First-principles data

β-Si3N4 (0001) with surface densities of 6.0 nm⁻² for NH2 and 6.0 nm⁻² for NH, surface N atom (bonded to 2 Si, and to Ga of the adsorbate; 1.4 Å below the adsorbate-free surface's top heavy atom) beside the adsorbed product of the step N-H* + GaEt3 → N-GaEt2* + C2H6, adsorbed at an areal density of 0.67/nm²
functional: HSE06 ΔSCF on r2SCAN+rVV10 geometries
remark: its lab check passed, but had no case like this; the product may have lower forms
N 1s XPS peak position on a binding-energy scale zeroed at the adsorbate-free surface's vacuum level and calibrated with one measured line: 400.04 eV
ΔBE(N 1s) vs. the substrate peak: -0.40 eV